First-principles data

Q: What does r2SCAN meta-GGA give for the La-Pt-Zn compound LaPtZn₄ in Pmma, no. 51?
A: The wavelength of the reflectance dip is 620 nm and the R at the reflectance dip is 53 %.

Task: estimate the r2SCAN+rVV10 result for C₂H₂KN₅O₂ in P2₁/c, no. 14.
Answer: mean atoms-in-molecules (AIM) charge on K 0.88 e, mean atoms-in-molecules (AIM) charge on C 1.04 e, mean atoms-in-molecules (AIM) charge on O -0.58 e, mean atoms-in-molecules (AIM) charge on N -0.43 e and mean atoms-in-molecules (AIM) charge on H 0.18 e

Q: What does r2SCAN meta-GGA give for the Zr-Fe-Cu compound Zr₈Fe₃Cu in C222, no. 21?
A: The zirconium 4d occupation number per atom is 3.2, the centroid of the occupied Zr 4d PDOS (E_F = 0) is -1.46 eV, the iron 3d occupation number per atom is 6.8, the centroid of the occupied Fe 3d PDOS (E_F = 0) is -2.32 eV, the copper 3d occupation number per atom is 9.6 and the centroid of the occupied Cu 3d PDOS (E_F = 0) is -3.72 eV.

Task: estimate the r2SCAN meta-GGA result for zinc gallium tantalum nitride (Zn₂GaTaN₄) in Pmn2₁, no. 31.
Answer: zinc 3d occupation number per atom 10, occupied Zn 3d band center relative to the valence band maximum -5.16 eV, gallium 4s occupation number per atom 0.8, occupied Ga 4s band center relative to the valence band maximum -8.33 eV, gallium 4p occupation number per atom 1.0 and occupied Ga 4p band center relative to the valence band maximum -3.58 eV